Computed values

Task: estimate the r2SCAN result for Yb2Au3Sn2 (space group R-3m).
Answer: real part of the relative permittivity at 633 nm -0.26 and imaginary relative permittivity (2nk) at 633 nm 25

Task: estimate the r2SCAN result for Mg3RuIr2Sn3 (space group P-62m, #189).
Answer: real part of the relative permittivity at 633 nm -1.9 and imaginary relative permittivity (2nk) at 633 nm 13

Task: estimate the r2SCAN result for MgPt9Al2 (space group P4/mmm, #123).
Answer: real part of the relative permittivity at 633 nm 7.9 and imaginary relative permittivity (2nk) at 633 nm 30

Task: estimate the r2SCAN result for Y3Ni2Si3 (space group Cmcm, #63).
Answer: real part of the relative permittivity at 633 nm 4.0 and imaginary relative permittivity (2nk) at 633 nm 14

Q: What does r2SCAN give for Rh3PdIn4 (space group R-3m)?
A: The real part of the relative permittivity at 633 nm is -2.2 and the imaginary relative permittivity (2nk) at 633 nm is 12.

Task: estimate the r2SCAN result for Mg2ZnAl3 (space group R-3m, #166).
Answer: real part of the relative permittivity at 633 nm -31 and imaginary relative permittivity (2nk) at 633 nm 28

Task: estimate the r2SCAN result for ZrCu6In6 (space group Immm).
Answer: real part of the relative permittivity at 633 nm 2.0 and imaginary relative permittivity (2nk) at 633 nm 23

Task: estimate the r2SCAN result for Pt2CuAu8 (space group C2/m, #12).
Answer: real part of the relative permittivity at 633 nm -8.0 and imaginary relative permittivity (2nk) at 633 nm 15

Q: What does r2SCAN give for Mg4Au3Zn (space group P4/mmm, #123)?
A: The real part of the relative permittivity at 633 nm is -32 and the imaginary relative permittivity (2nk) at 633 nm is 12.

Q: What does r2SCAN give for Cu7Si (space group Fm-3m, #225)?
A: The real part of the relative permittivity at 633 nm is -12 and the imaginary relative permittivity (2nk) at 633 nm is 12.

Q: What does r2SCAN give for Fe2NiAuN (space group P4/mmm)?
A: The real part of the relative permittivity at 633 nm is 4.8 and the imaginary relative permittivity (2nk) at 633 nm is 20.

Q: What does r2SCAN give for RuGa6 (space group Cmcm, #63)?
A: The real part of the relative permittivity at 633 nm is 4.9 and the imaginary relative permittivity (2nk) at 633 nm is 43.

Q: What does r2SCAN give for Hf4Fe5Al (space group P4/mmm, #123)?
A: The real part of the relative permittivity at 633 nm is 4.9 and the imaginary relative permittivity (2nk) at 633 nm is 20.

Q: What does r²SCAN+rVV10 give for La4IrPTe2 (space group P2/m, #10)?
A: The real part of the relative permittivity at 633 nm is 13 and the imaginary relative permittivity (2nk) at 633 nm is 3.6.

Q: What does r2SCAN give for Ni5SnSb (space group P4/mmm, #123)?
A: The real part of the relative permittivity at 633 nm is -11 and the imaginary relative permittivity (2nk) at 633 nm is 16.

Q: What does r2SCAN give for CrNi7 (space group Fm-3m, #225)?
A: The real part of the relative permittivity at 633 nm is -12 and the imaginary relative permittivity (2nk) at 633 nm is 19.